| Compound | Case | Functional | VBM depth below vacuum [eV] |
|---|---|---|---|
| CuPt-ordered GaInSb2 (11-20) | 9.1 Å thick | HSE06 | 4.94 |